Calculations on Mn on Si's site in diamond cubic Si [Fd-3m] (net spin 2 μB at charge +1 and 3 μB at charge 0) with DD-r2SCAN (remark: may be a broken-symmetry spin state; such values missed their lab check) yield a photoluminescence linewidth at 0 K for recombination of a conduction-band electron with the defect in charge state +1 of 0.10 eV and an emission linewidth at 0 K for hole capture by the 0 charge state of 0.10 eV.